Ge2SeS [#160], temperature: 600, bands: hse06, carriers: holes, doping: 19
functional: r²SCAN's bands fitted to HSE06's (with spin-orbit coupling)
band gap of the bands used, in HSE06 with spin-orbit coupling: 0.40 eV